Calculated properties

Compound, Space group, Method, Excess enthalpy over a mechanical mixture of Cm Cd3Hg4STe6 and Cm Zn3Hg4STe6 [meV/atom]
Hg4CdZn2STe6, "Cm, No. 8", DFT-PBEsol, 5.069